Crystal & Space group & Theory & Result \\
\hline
IrY$_2$Si$_3$ & P6$_3$/mmc, hexagonal & r²SCAN & nearest-neighbour Ir–Si distance 2.35 angstrom; nearest-neighbour Y–Ir distance 3.04 angstrom; nearest-neighbour Y–Si distance 3.05 angstrom \\
LaMgSi & Pnma & r²SCAN & g(E$_F$) 0.48 per eV per atom \\
AuPt$_4$Ba$_2$As$_3$ & P$\bar{4}$m2, tetragonal & r²SCAN & As 4s orbital occupancy per atom 1.7; occupied As 4s band centre relative to E$_F$ -11.54 eV; As 4p orbital occupancy per atom 3.7; occupied As 4p band centre relative to E$_F$ -4.04 eV \\
GaY$_3$C & Imma, orthorhombic & r²SCAN & theoretical electronic band gap 0.00 eV \\
Zn$_3$Au$_2$AgSc$_2$ & P$\bar{4}$m2, tetragonal & r²SCAN & interband imaginary permittivity ε″ at 3 eV 9.8; interband imaginary permittivity ε″ at 5 eV 9.5 \\
Bi$_3$Zr$_{13}$ & Amm2, orthorhombic & r²SCAN & Fermi-level DOS projected onto Zr 4d orbitals (per eV per Zr atom) 1.03; Fermi-level DOS projected onto Bi 6s orbitals (per eV per Bi atom) 0.025; Fermi-level DOS projected onto Bi 6p orbitals (per eV per Bi atom) 0.18 \\
PtMgCuO$_4$ & Imma, orthorhombic & r²SCAN+U & mean Bader basin volume V$_{Bader}$ of Cu 9.3 Å^3; mean Bader basin volume V$_{Bader}$ of Mg 5.4 Å^3; mean Bader basin volume V$_{Bader}$ of Pt 12.3 Å^3; mean Bader basin volume V$_{Bader}$ of O 12.9 Å^3 \\
Rb2VCl6 & Immm & r²SCAN+U+rVV10 & total magnetic moment per atom 0.11 μ_B/atom \\
Ir$_9$TaSc$_2$ & P4/mmm, tetragonal & r²SCAN & worst-axis ρ$_{0λ}$ 10.5 ×10⁻¹⁶ Ω m² \\
EuNi5 & P6/mmm & r²SCAN & plasma energy ħω_p 4.03 eV; rms electron group velocity at E$_F$ 2.29 ×10⁵ m/s; bulk resistivity × electron mean free path 10.1 ×10⁻¹⁶ Ω m²; minimum unscreened plasma frequency 3.82 eV; maximum Drude plasma frequency 4.41 eV; resistivity–mean free path product along the best axis 8.69 ×10⁻¹⁶ Ω m² \\
RuSc$_3$ & Immm, orthorhombic & r²SCAN & optical reflectivity R at 450 nm 47 %; optical reflectivity R at 550 nm 49 %; optical reflectivity R at 633 nm 45 %; optical reflectivity R at 650 nm 46 % \\
Ir$_2$Zr$_3$Y$_2$ & C2/m, monoclinic & r²SCAN & Fermi-level DOS projected onto Y 4d orbitals (per eV per Y atom) 1.07; Fermi-level DOS projected onto Zr 4d orbitals (per eV per Zr atom) 1.04; Fermi-level DOS projected onto Ir 5d orbitals (per eV per Ir atom) 0.25 \\
BaLaCuS3 & Pnma & r²SCAN & electron m* (∥ b) 0.51 m_0; m$_e$* along a 1.0 m_0; electron effective mass along the c axis 1.8 m_0 \\
Al$_{11}$CoLa & C2/m, monoclinic & r²SCAN & plasma energy ħω_p 5.21 eV; rms electron group velocity at E$_F$ 6.55 ×10⁵ m/s; bulk resistivity × electron mean free path 13.0 ×10⁻¹⁶ Ω m²; minimum unscreened plasma frequency 4.17 eV; maximum Drude plasma frequency 6.12 eV; resistivity–mean free path product along the best axis 9.84 ×10⁻¹⁶ Ω m² \\
C$_7$H$_{12}$Ag$_3$N$_3$O$_6$S & P$\bar{1}$, triclinic & r²SCAN+rVV10 shifted to the HSE06 gap & n$_∞$ 1.87; high-frequency dielectric constant 3.50; refractive index at a wavelength of 589 nm 1.93; long-wavelength birefringence 0.300; optical anisotropy Δn (589 nm) 0.354; Abbe number 20 \\
PaNiKO$_4$ & Imma, orthorhombic & r²SCAN+U & magnitude of e²qQ/h at the Ni site 22.5 MHz; highest-frequency Ni NQR line 11.3 MHz \\
Nb6GaSb & Pm-3 & r²SCAN & L* 79; color coordinate a* 3; b* coordinate in CIELAB colour space 0.00; chroma in the CIE L*a*b* colour space 3 \\
ordered Ni$_3$Ga$_{0.5}$Al$_{0.5}$ & P4/mmm, tetragonal & r²SCAN & theoretical electronic band gap 0.00 eV \\
YPO$_4$ & Cmcm, orthorhombic & r²SCAN & electron effective mass m* 2.40 m_0 \\
SrHgSe$_2$O$_6$ & R$\bar{3}$, rhombohedral & r²SCAN & in-plane electron effective mass m*$_{ab}$ 1.4 m_0; electron effective mass along the c axis 3.9 m_0 \\
NiMn(SeO4)2 & P-3m1 & r²SCAN+U & in-plane electron effective mass m*$_{ab}$ 0.37 m_0; electron effective mass along the c axis 0.84 m_0 \\
Cs₄HTeBr & I4mm & r²SCAN+rVV10 shifted to the HSE06 gap & RI at 589 nm (polarization ⊥ c) 1.94; real part of the refractive index for E ∥ c at 589 nm 1.95 \\
Hf4NiRh & I422 & r²SCAN & worst-axis ρ$_{0λ}$ 16.1 ×10⁻¹⁶ Ω m² \\
Ga$_6$IrNiBa$_2$ & R$\bar{3}$m, rhombohedral & r²SCAN & optical reflectivity R at 450 nm 54 %; optical reflectivity R at 550 nm 54 %; optical reflectivity R at 633 nm 53 %; optical reflectivity R at 650 nm 52 % \\